Calculated properties

tetragonal CuAl₂ (copper dialuminide) (space group I4/mcm, No. 140), random substitution of copper by ruthenium, Cu-site fraction 36%, overall site fraction 11.9/100 by DFT (PBEsol) → ρ_calc 4.85 g/cm3, (V − V_perfect)/V_perfect at equal number of lattice sites (uncertainty ≥ 0.5 pp) 3.1 %
C on Si's site near the interface of pseudomorphic Si0.75Ge0.25 on Si(001), 2.0 Å into the Si from interface 1, at a site bonded to 4 Si by TASK (remark: one site in one model; shallow levels aren't counted) → equilibrium defect charge state across the full band gap of Si₀.₇₅Ge₀.₂₅ 0.00 e
product complex (PC) for the ligand exchange TiF₄(g) + SiCl(CH₃)₃(g) → TiClF₃(g) + SiF(CH₃)₃(g), spin multiplicity 1 by ωB97X-D3(BJ) → entropy with respect to the infinitely separated reactants (298 K, 1 bar) -137.6 J/(mol K), net Hirshfeld charge on the first reactant moiety -0.13 e
LaCl₃ (101̄0) surface, reaction LaBr* + 2 Cl* → La vacancy + LaCl2Br(g) at a top La atom (originally bonded to 8 Cl), 1.96 nm² supercell by rev-vdW-DF2//r2SCAN+rVV10 (remark: not checked against measurements) → energy cost of releasing the etch product from the surface into the gas phase 4.54 eV